Computed values

crystal, space group, functional, result
trigonal GaYN2, "P3m1, no. 156", PBE, theoretical smallest valence-to-conduction band gap at the same k-point 1.209 eV
Zr2RuSi, P63/mmc, PBEsol, D_calc 7.053 g/cc; nearest-neighbor distance averaged over all atoms 2.709 Å; cell parameter a 3.330 Å; lattice parameter c 15.28 Å; Si-site bond length averaged over the 6 nearest neighbours 2.712 Å